Calculated properties

crystal, system, theory, remark, result
"O-precovered Ru(0001) (0.25 ML, hcp sites, 2×2)", "surface Ru atom (bonded to H and 9 Ru, and to 2 B of the adsorbate; 1.1 Å below the adsorbate-free surface's top heavy atom) beside reacted B2H6 (split into B2H5 (on Ru) and H (on Ru)), coverage = 0.99/nm2", RPBE ΔSCF on r2SCAN+rVV10 geometries, "its lab check passed, but had no case like this; other products may be lower", "Ru 3d5/2 binding energy (referenced to the Fermi level, calibrated to one measured line) 279.78 eV; Ru 3d5/2 CLS relative to the substrate component -0.22 eV"
bare RuAl (110) substrate, "surface Ru atom (bonded to 6 Al and 4 Ru, and to O of the adsorbate; 0.1 Å above the adsorbate-free surface's top heavy atom) beside intact adsorbed SOCl2, coverage = 1.00/nm2", PBEsol ΔSCF on r2SCAN+rVV10 geometries, "its lab check passed, but had no case like this; partly dissociated, with a bond stretched by over 18%; its calibration, in a metal, may not carry over; at best metastable, as a reacted form is lower", "Ru 3d5/2 binding energy (referenced to the Fermi level, calibrated to one measured line) 278.90 eV"
amorphous SiO2 with 2.1 OSiMe3 and 2.1 OH per nm², "Ru atom (in O4Ru; bonded to 4 O) of reacted RuO4 (turned into CH3O4Ru (with CH3 from the slab, on Si)), coverage = 0.69/nm2", PBEsol ΔSCF on r2SCAN+rVV10 geometries, "its lab check passed, but had no case like this; one small patch, and a learned potential made the glass; the surface is metastable, as it has a lower form; its calibration, in a metal, may not carry over; other products may be lower; less sure, as electrons probably drifted into a level that the hole pulls down; functionals disagree widely; less sure for a transition metal in a compound", binding energy E_b of the ruthenium 3d5/2 level with respect to the vacuum level of the surface without adsorbates (calibrated to one measured line) 289.97 eV